According to r2SCAN+rVV10, the hexagonal WN(10-10)/monoclinic Cu2SiS3(010) interface (remark: this method failed a lab check: work of separation) has a W_sep of 0.461 J m-2.